DFT results

Task: estimate the DFT-LDA result for MgGaP (P4/nmm).
Answer: average volume per atom 18.8 A^3/atom

Task: estimate the GGA-PBEsol result for In<sub>4</sub>NPAs<sub>2</sub> (R3m) (uniaxial strain ε = +1% along [1-100]).
Answer: average volume per atom 24.2 A^3/atom

Q: What does MACE-MPA-0 (machine-learned potential) give for Sn<sub>8</sub>Au<sub>2</sub>NiCo (I4/mmm)?
A: The average volume per atom is 23.4 A^3/atom.

Q: What does GGA-PBEsol give for Zn<sub>4</sub>HgS<sub>5</sub> (I-4)?
A: The average volume per atom is 20.3 A^3/atom.